compound  symmetry  system  theory  remark  result  lab value
nitrogen(IV) oxide  P-1  at 6 GPa  r2SCAN+D3(BJ)  -  computed VBM–CBM gap 2.37 eV  -
cesium tetrathioarsenate  I-43m  -  v2-sregTM  -  computed Eg^dir 2.522 eV  -
magnetite (triiron tetraoxide)  Fd-3m  -  r2SCAN meta-GGA  -  lattice parameter along the a axis 8.350 angstrom; ρ 5.284 g cm⁻³; average nearest-neighbor distance 1.925 angstrom; d_min(Fe–first shell) 1.875 angstrom; largest Fe–ligand distance in the first coordination shell 2.049 angstrom  a = 8.37 Å (inverse spinel, X-ray diffraction), density = 5.18 g/cm³ (298 K)
Cu4NiPt5  P4/mmm  -  HSE06 hybrid DFT  -  computed VBM–CBM gap 0.00 eV  -
Cu2Se2SnTe2Zn  C2  -  GGA-PBEsol  -  heat of formation -0.26 eV per atom  -
tin ditelluride  Pa-3  -1.5% biaxial strain in the (111) plane  GGA-PBEsol  doubtful  DOS within ~0.4 eV of EF 0.550 states/eV per atom  -
ZrSeTe  I212121  -  GW (G0W0 from PBEsol)  -  computed VBM–CBM gap 2.09 eV  -
VSn3S3Se5  Pm  -  rev-vdW-DF2  -  atomic volume 24.2 Å^3/atom  -
AgFeO4  I-4  -  HSE06 hybrid DFT  -  maximum spin magnetic moment on a single atom 1.454 μ_B  -
B3In2N5  I-4m2  -  MACE-MPA-0 (machine-learned potential)  without LO-TO splitting  top zone-centre optical mode 1011 cm^-1  -
AgCu3Mo2Ta2  P4mm  -  PET-OMat-S (machine-learned potential)  -  lowest Γ-point phonon frequency excluding acoustic modes (imaginary reported as negative) 50.31 cm^-1  -
OPb2Se  P4/nmm  -  r2SCAN meta-GGA  -  atomic volume 25.0 Å^3/atom  -
HfNbSe2Te2  C2/m  -  PET-MAD-S 1.6 (machine-learned potential)  doubtful: it includes the strain energy of another functional's geometry  heat of formation -0.97 eV per atom  -
AgSbSn  P3m1  -  DFT-LDA  -  DOS within ~0.2 eV of EF 0.473 states/eV per atom; average vF 9.949 10⁵ m/s  -
MoNbTaW  F-43m  -  HSE06 hybrid DFT  -  DOS within ~0.4 eV of EF 0.640 states/eV per atom  -
C6H8Cl6Cu2N4  P-1  -0.8% biaxial strain in the (001) plane  r2SCAN+D4  not the ground state  maximum spin magnetic moment on a single atom 0.581 μ_B  -